Computed values

Crystal; System; Method; Remark; Isotropic hyperfine constant A_iso of ¹¹⁵In [MHz]; ¹¹⁵In A-tensor principal value (smallest by absolute value) [MHz]; Intermediate-magnitude principal value of the ¹¹⁵In hyperfine tensor [MHz]; Principal ¹¹⁵In hyperfine coupling constant of greatest magnitude [MHz]
amorphous InGaZnO4; "In atom (neighbours O at 2.00, 2.06, 2.17, 2.18 and 2.24 Å; nearest metal Zn at 3.09 Å; 4.73 Å from the defect) at an O vacancy holding two H (charge +1; as H2; the missing O was bonded to 2 In and 1 Ga; nearest metals In at 2.1 Å, Ga at 2.3 Å, In at 3.0 Å, Ga at 3.7 Å and Ga at 3.8 Å)"; LAK on r2SCAN geometries; "not checked against measurements; a learned potential made the glass; it may ionize in a larger cell; the isotropic part lacks core polarization; this form is never the stable one in HSE06"; 137; 136; 136; 138